We ran MACE-MPA-0 (machine-learned potential) on NiAs-type niobium monosulfide (space group P6_3/mmc, hexagonal) (+2% uniaxial strain along [1-100], other dimensions held) and found that its energy relative to the unstrained structure is 5.425 meV/atom and its uniaxial tensile stress (negative in compression) is 5.448 GPa.